[r²SCAN+rVV10] otherwise H-covered Si(111), band of the bend of SiH bonded to three Si (4 modes per cell) beside the reacting site before the step SiH2Cl2(g) → SiHCl2* + H* (at two neighbouring top atoms (bare Si and bare Si)), 1.2 nm² cell (remark: not checked against measurements): infrared intensity I⊥ (per cell, field perpendicular to the surface plane) = 0.0 km/mol